1. pyrochlore La₂Zr₂O₇, uniaxial strain ∥ [001]: -1.6%: PET-OMAD-S (machine-learned potential) strain energy 1.636 meV/atom, uniaxial stress σ (positive in tension) -2.392 GPa
2. Sn₇Si (space group #156), (0001) biaxial strain, ε = -1.5%: r2SCAN strain energy 5.201 meV/atom, average in-plane stress (tensile positive) -1.711 GPa
3. Mg₁₀TlIn (space group #5), (001) biaxial strain, ε = -3.6%: r2SCAN (remark: doubtful) strain energy 13.79 meV/atom
4. Sn₃SiO₈ (space group #12), +1% (001) biaxial strain, out-of-plane dimension fixed: PET-OMAD-S (machine-learned potential) strain energy 3.246 meV/atom, average in-plane stress (tensile positive) 4.641 GPa
5. RbLiTa2O6 (space group Pmm2), +1% uniaxial strain along [100]: PET-OMAD-S (machine-learned potential) strain energy 1.254 meV/atom, uniaxial stress σ (positive in tension) 3.240 GPa
6. GaTe, sheet, +2.4% biaxial strain in its plane: MACE-MPA-0 (machine-learned potential) strain energy 8.665 meV/atom, avg. in-plane σ2D (tension > 0) 1.468 N/m
7. Fe₅B₂Si (space group #140), -2.4% (001) biaxial strain, out-of-plane dimension fixed: PBE (remark: doubtful) strain energy 17.85 meV/atom
8. TaMnCoAl (space group #216), uniaxial strain ∥ [110]: -0.75%: PBE strain energy 0.729 meV/atom, uniaxial stress σ (positive in tension) -2.377 GPa